Simulation summary

Mg2ZnO3 (100) surface in C2/m, no. 12, film thickness 6.4 Å
functional: PBE
electron affinity: 2.9 eV

InGaPAs (11-20) surface in P3m1, no. 156, film thickness 6.1 Å
functional: PW91
electron affinity: 4.3 eV